Within PBEsol, ScInAlN<sub>3</sub> (P3m1, trigonal) (remark: without LO-TO splitting) is found to have a highest zone-center phonon of 663 cm-1.
HfWNb2N4 (No. 187) was studied in r2SCAN (remark: without LO-TO splitting), where its highest zone-center phonon equals 643 cm-1.